First-principles data

Within r2SCAN, a (10-12)-oriented surface of iron vanadium nitride FeV<sub>3</sub>N<sub>4</sub> in No. 194 is found to have a surface energy σ of 2.60 J m⁻². Within r2SCAN+rVV10, Mg<sub>4</sub>Se<sub>3</sub>S (11-28) in No. 187 is found to have a surface energy σ of 0.76 J m⁻². The (001) surface of Gd2GaHf3N3 in C2/m was studied in r2SCAN, where its surface energy σ equals 1.64 J m⁻². Within r2SCAN+rVV10, intermetallic Ba<sub>2</sub>Ga (011) in No. 62 is found to have a surface energy σ of 0.55 J m⁻². Within r2SCAN+U, beta-BiFeO<sub>3</sub> (110) is found to have a surface energy σ of 0.88 J m⁻². A (110)-oriented surface of lithium indium nitride Li<sub>3</sub>In<sub>17</sub>N<sub>18</sub> in No. 6 was studied in r2SCAN, where its surface energy σ equals 1.48 J m⁻². Within r2SCAN+D4, a (100)-oriented surface of silver bismuth iodide AgBiI<sub>4</sub> in No. 13 is found to have a surface energy σ of 0.08 J m⁻². orthorhombic InS (110) was studied in r2SCAN+rVV10 (remark: perhaps lowered by a distortion), where its surface energy σ equals 0.66 J m⁻². A (111)-oriented surface of nickel tin boride Ni<sub>20</sub>Sn<sub>3</sub>B<sub>6</sub> in No. 225 (no spin) was studied in r2SCAN, where its surface energy σ equals 1.83 J m⁻². The (110) surface of MgB2C2 in Pmc21 was studied in r2SCAN, where its surface energy σ equals 1.47 J m⁻². A (311)-oriented surface of titanium tantalum iridium oxide Ti<sub>3</sub>TaIr<sub>2</sub>O in No. 227 was studied in r2SCAN, where its surface energy σ equals 2.46 J m⁻². BaSn<sub>2</sub>TeSe<sub>2</sub> (01-12) in No. 164 was studied in r2SCAN+rVV10, where its surface energy σ equals 0.32 J m⁻².